Simulation summary

[r2SCAN] Li7Sn in Fm-3m: calculated band gap = 0.0 eV
[GW (G₀W₀@r2SCAN)] ilmenite-type LiAsO3: calculated band gap = 6.9 eV